{"compound": "CsTaB2O6", "space_group": "Amm2, No. 38", "method": "r²SCAN", "ρ_calc [g/cm3]": 4.90, "ΔE vs. competing phases [meV atom⁻¹]": -19, "cohesion energy [eV per atom]": 6.60}
{"compound": "Mg3Ag12Cd3Al2 intermetallic", "space_group": "R3, No. 146", "method": "r²SCAN", "calculated E_gap [eV]": 0.00}
{"compound": "ThTe (thorium telluride)", "space_group": "Fm-3m, No. 225", "method": "r2SCAN+rVV10", "solar absorptance αs (flat surface) [%]": 38, "−ε′/ε″ (532 nm)": 0.00, "spectral reflectance at 532 nm [%]": 32, "visible light transmission (VLT) at 10 nm film thickness [%]": 58}
{"compound": "Mg2AlC (magnesium aluminum carbide)", "space_group": "P-3m1, No. 164", "method": "r2SCAN+rVV10, from the Fermi surface", "average Drude plasma frequency [eV]": 4.78}
{"compound": "tetragonal KN3", "space_group": "I4/mcm, No. 140", "system": "temperature: 300, bands: hse06, carriers: holes, doping: 19", "method": "strained cells' stresses (r2SCAN)", "longitudinal elastic constant supplied to AMSET [GPa]": 43}
{"compound": "CaPtCd2", "space_group": "Pnma", "method": "r²SCAN", "volume [Å3/atom]": 22.4}
{"compound": "Rb6Zn2O5 (rubidium zinc oxide)", "space_group": "C2/m, No. 12", "method": "r2SCAN+rVV10", "volume [Å3/atom]": 21.7}
{"compound": "Zr2ReTc3", "space_group": "Cmcm", "method": "anisotropic Eliashberg theory in r2SCAN", "Tc within anisotropic Migdal-Eliashberg theory at the r2SCAN level [K]": 10.7}
{"compound": "Li3Br3(ClO2)2", "space_group": "P2, No. 3", "method": "r2SCAN+rVV10", "remark": "without LO-TO splitting", "highest phonon wavenumber at q = 0 (without LO–TO splitting) [cm^-1]": 837}
{"compound": "KBaNb2N4 (potassium barium niobium nitride)", "space_group": "P2_1/m, No. 11", "method": "r²SCAN", "ΔHf [eV per atom]": -1.12}
{"compound": "FeNi2P2 (iron nickel phosphide)", "space_group": "P-4m2, No. 115", "method": "r²SCAN", "magnetic moment [μB/atom]": 0.00}
{"compound": "Sr2YH7 (strontium yttrium hydride)", "space_group": "Immm, No. 71", "method": "r2SCAN+rVV10", "ΔHf [eV per atom]": -0.67}
{"compound": "K2(NO3)(N3)", "space_group": "Amm2, No. 38", "method": "HSE", "calculated smallest direct gap [eV]": 3.48}
{"compound": "InAlSiO4", "space_group": "P63", "method": "HSE", "ΔHf [eV per atom]": -2.51}
{"compound": "LiFeO2 (lithium iron oxide)", "space_group": "Fd-3m, No. 227", "method": "HSE", "ΔHf [eV per atom]": -1.90, "observed": "LiFeO2 (cubic, Fm-3m): formation enthalpy -769 kJ/mol (298 K)"}
{"compound": "Ruddlesden-Popper Ba3Zr2S7", "space_group": "I4/mmm, No. 139", "method": "derived from perturbation theory for the dielectric response (r2SCAN)", "maximum refractive index n over all polarization directions": 2.70, "largest principal Born effective charge of Zr [e]": 7.72}
{"compound": "Hg2AlPSe2", "space_group": "Cmc21", "method": "HSE", "calculated E_gap [eV]": 1.42}
{"compound": "Ag2MoO3(TeO3)", "space_group": "R3, No. 146", "method": "HSE", "calculated E_gap [eV]": 3.25}
{"compound": "TiPtSi", "space_group": "F-43m", "system": "temperature: 300", "method": "r²SCAN", "four-phonon scattering fraction for heat-carrying modes at room temperature from the Boltzmann transport equation with r2SCAN [%]": 3, "Λ50 at room temperature (phonon BTE, r2SCAN) [nm]": 108.9, "increase in κL from natural abundance to isotopically pure at room temperature in r2SCAN [%]": 4.6}
{"compound": "Na5LiAl2F12 (sodium lithium aluminum fluoride)", "space_group": "R3, No. 146", "method": "r²SCAN", "dω/dP of the highest-frequency Γ-point mode [cm⁻¹ per GPa]": 8.08, "Grüneisen parameter γ of the highest Γ-point mode": 0.66, "dω/dP of the highest Raman-active mode [cm⁻¹ per GPa]": 8.08, "lowest mode Grüneisen parameter among Γ-point phonons above 50 cm⁻¹": -4.64, "bulk modulus from hydrostatic compression [GPa]": 55, "highest Γ-point phonon frequency without LO–TO splitting [cm^-1]": 681}
{"compound": "CsTlCl4", "space_group": "I41/a", "method": "r2SCAN+rVV10", "magnetic moment [μB/atom]": 0.00}
{"compound": "Sr3Rh4Sn4 intermetallic", "space_group": "I-43m, No. 217", "method": "phonons alone in PBEsol, at 300 K", "electron mean free path λ (300 K) [nm]": 5.2}
{"compound": "Zr2PCl2", "space_group": "R-3m, No. 166", "method": "optB86b-vdW", "volume [Å3/atom]": 20.6}
{"compound": "Bi2MgI2 (bismuth magnesium iodide)", "space_group": "P-3m1, No. 164", "method": "r2SCAN+rVV10", "ρ_calc [g/cm3]": 6.35, "ΔE vs. competing phases [meV atom⁻¹]": 40, "cohesion energy [eV per atom]": 2.66}